Calculated properties

Formula, Case, Functional, Remark, Result
a-HfO2 slab with 6.7 surface OH per nm², "reaction O-[C3H9Si]* + Hf(OiPr)4 → O-Hf(OiPr)3* + [C3H9Si]OiPr (Hf(OiPr)4 = tetraisopropoxohafnium) at a full inhibitor layer of (dimethylamino)trimethylsilane (bound by SiMe3(NMe2) + H* → SiC3H9* + C2H7N; 2.5 per nm²), less one molecule per cell,, 1.19 nm² cell, gas at 10 Pa", transition-state theory on optB88-vdW//r2SCAN+rVV10, not checked against measurements; an upper limit; one patch of a glass that a learned potential made; with estimated vibrations, "log10 of the net turnover frequency in s⁻¹ at 150 °C, neglecting competing reactions 4.1; log10 of the net turnover frequency in s⁻¹ at 250 °C, neglecting competing reactions 4.1; log10 of the net turnover frequency in s⁻¹ at 350 °C, neglecting competing reactions 4.0"
bare TiN(100), "reaction [C4H9S]* + InMe3 → Me* + [C4H9S]InMe2 (InMe3 = trimethylindium) at a full inhibitor layer of butanethiol (bound by BuSH → C4H9S* + ½ H2; 5.6 per nm²), 1.78 nm² cell, gas at 10 Pa", transition-state theory on r2SCAN+rVV10, "not checked against measurements; from a constrained structure, not a true saddle; in the adsorbed product the ligand only bridges to the surface; its electronic state is in doubt; other bonds change too; the constraint may raise the top; the reference layer relaxed to a lower form; with estimated vibrations", "log10 of the net turnover frequency in s⁻¹ at 150 °C, neglecting competing reactions -20.4; log10 of the net turnover frequency in s⁻¹ at 250 °C, neglecting competing reactions -16.7; log10 of the net turnover frequency in s⁻¹ at 350 °C, neglecting competing reactions -14.2"
"SiO2(101) (α-cristobalite, OCH3 coverage 4.9 nm⁻²)", "reaction OMe* + MoCl5 → Cl* + MoCl4(OMe), 1.63 nm² cell, gas at 10 Pa", transition-state theory on optB88-vdW//r2SCAN+rVV10, "r2SCAN+rVV10 missed its lab check on sticking probabilities; an approximate top, which may be no true saddle; with estimated vibrations", "log10 of the net turnover frequency in s⁻¹ at 150 °C, neglecting competing reactions -7.4; log10 of the net turnover frequency in s⁻¹ at 250 °C, neglecting competing reactions -6.5; log10 of the net turnover frequency in s⁻¹ at 350 °C, neglecting competing reactions -5.8; log10 of the net turnover frequency in s⁻¹ at 450 °C, neglecting competing reactions -5.2"
bare W(110) slab, "reaction C3H7Si* → C3H7* + Si* at a full inhibitor layer of trichloro(propyl)silane (bound by Si(nPr)Cl3 → SiC3H7* + 3 Cl*; 1.3 per nm²), 1.48 nm² cell", transition-state theory on optB88-vdW//r2SCAN+rVV10, "r2SCAN+rVV10 missed its lab check on layers' densities and losses; the product can fall back, so it assumes a further step that takes 1 s; the products may lie far above their lowest places; with estimated vibrations", "log10 of the net turnover frequency in s⁻¹ at 150 °C, neglecting competing reactions -14.1; log10 of the net turnover frequency in s⁻¹ at 250 °C, neglecting competing reactions -11.4; log10 of the net turnover frequency in s⁻¹ at 350 °C, neglecting competing reactions -9.6; log10 of the net turnover frequency in s⁻¹ at 450 °C, neglecting competing reactions -8.3"
bare Cu(110) slab, "reaction C4H9S* → C4H9* + S* at a full inhibitor layer of butanethiol (bound by BuSH → C4H9S* + ½ H2; 5.6 per nm²), 1.08 nm² cell", transition-state theory on r2SCAN+rVV10, "this method missed its lab check on layers' densities and losses; a surface atom is also pulled from its site; other bonds change too; the product can fall back, so it assumes a further step that takes 1 s; the products may lie far above their lowest places; with estimated vibrations", "log10 of the net turnover frequency in s⁻¹ at 150 °C, neglecting competing reactions -2.0; log10 of the net turnover frequency in s⁻¹ at 250 °C, neglecting competing reactions -1.6; log10 of the net turnover frequency in s⁻¹ at 350 °C, neglecting competing reactions -1.4; log10 of the net turnover frequency in s⁻¹ at 450 °C, neglecting competing reactions -1.2"
bare Ru(0001) slab, "reaction Ru-[C4H10Si]* + HfCl4 → Ru-HfCl3* + [C4H10Si]Cl at a full inhibitor layer of butylsilane (bound by SiH3(nBu) → SiC4H10* + H2; 6.3 per nm²), 1.57 nm² cell, gas at 10 Pa", transition-state theory on rev-vdW-DF2//r2SCAN+rVV10, "not checked against measurements; from a constrained structure, not a true saddle; the final products' energy is unknown; the reference layer relaxed to a lower form; with estimated vibrations", "log10 of the net turnover frequency in s⁻¹ at 150 °C, neglecting competing reactions -56.8; log10 of the net turnover frequency in s⁻¹ at 250 °C, neglecting competing reactions -46.1; log10 of the net turnover frequency in s⁻¹ at 350 °C, neglecting competing reactions -38.8"